Computed values

[DFT-PBEsol] Sc2TeSe3 (space group P1, No. 1): wavenumber of the lowest-lying optical phonon at the Brillouin zone centre (negative if imaginary) = 48.78 cm-1
[DFT-PBEsol] PdNi2Al (space group P4/mmm, No. 123), -1.5% uniaxial strain along [001]: wavenumber of the lowest-lying optical phonon at the Brillouin zone centre (negative if imaginary) = 153.9 cm-1